Simulation summary

Ag2S2Se3Sr2Zr (No. 12); hybrid DFT (HSE06); excess enthalpy over a mechanical mixture of C2/m Sr2Ag2ZrS5 and C2/m Sr2Ag2ZrSe5 6.517 meV/atom